DFT results

Within DFT-PBEsol, an individual Mn adatom at the Os(0001) B-step with triangular microfacets (remark: the same calculation in r2SCAN+rVV10 missed its lab check on barriers) is found to have a migration barrier on the upper terrace, by hopping of 0.259 eV, a ledge diffusion barrier, hopping at the foot of the step of 0.373 eV, a hopping barrier for interlayer transport down the step, measured from the upper-edge site of 0.564 eV and a Schwoebel barrier for hopping over the step edge (descent saddle less terrace saddle) of 0.403 eV.